First-principles data

Within DFT (r2SCAN), cadmium on a lattice site (Cd_C) in diamond (C) (q = +1, 3 unpaired spins) is found to have a displacement of Cd from the lattice site of 0.00 Å.